Calculated properties

* zinc-blende InP (space group F-43m), Be on In's site next to P on In's site, charge +1, atom: In with 4 P at 2.54 to 2.68 Å, 4.2 Å from the defect: PBEsol ΔSCF on r²SCAN geometries (remark: such values missed their lab check, which had only other elements; one k-point can split like atoms by about 0.3 eV) In 3d core-level binding energy shift from the defect-free crystal 0.36 eV
* clean (001) surface of Si0.75Ge0.25, 2×1-reconstructed, band of the symmetric As-H stretch of AsH2 bonded to Si (one mode per cell) at the reacting site after the step AsH3(g) → AsH2* + H* (at the two atoms of one dimer (bare Si and bare Si)), lateral cell size 2.4 nm²: DFT (PBEsol) (remark: the product may have lower forms) harmonic frequency 2053 1/cm
* single aluminum atom on the (100) face of nickel: RPBE (remark: the same calculation in r2SCAN+rVV10 missed its lab check on metal adatoms) adatom adsorption energy E_ads (gas-phase atom as zero, negative if bound) -3.866 eV
* interstitial Si near the interface of HfO2/SiO2 on Si(001), 1.7 Å into the amorphous SiO2 from interface 2, the first interface of SiO2 with HfO2, bonded to 2 O at charge +2, bonded to 3 O + 1 Si at charge 0: HISS (remark: one site in one model; includes a wider rearrangement of the stack; the defect moves or rebonds away from this site; not converged with the cell's size; the same calculation in HSE06 missed its lab check) U_eff (q = +1) 0.60 eV
* amorphous indium gallium zinc oxide with an atomic ratio of In:Ga:Zn = 4:1:1, In atom (bonded to 6 O at 2.09 to 2.24 Å), melt-quench model no. 6, without defects: HSE06 on r²SCAN geometries (remark: such values missed their lab check, which had only other elements; a learned potential made the glass) C_Q(¹¹⁵In) 77 MHz
* F-substituted monolayer MoS2 (1.4 F per nm² on S sites), recoil ejection of F from the surface, momentum imparted along the outward normal to F lying 0.27 Å below the uppermost atom and held to the surface by 3 F-Mo bonds, 1.40 nm² surface cell at 0 K: DFT (r2SCAN) (remark: not checked against measurements) rigid dissociation energy for loss of neutral F (no atoms relaxed) 4.54 eV
* Si32C16O48H32 supercell representing OSG (SiCOH) with one CH2 bridge per three oxygen bridges, reaction Si-C + H2S → Si-SH + H-C of one molecule with one Si-C bond, lowest among the bonds of this kind examined: r²SCAN+rVV10 (remark: barely checked against measurements; the glass is a bond-switching model; probably about 0.2 eV too low, to judge by coupled cluster on molecules) TS energy (relative to the isolated molecule and bare glass) 1.77 eV
* gas-phase DI channel e⁻ + TaF5(AsH3) → 2e⁻ + TaF4(AsH3)⁺ + F: CCSD(T)//ωB97X-D3(BJ) (remark: not checked against measurements) thermochemical onset at 0 K 12.84 eV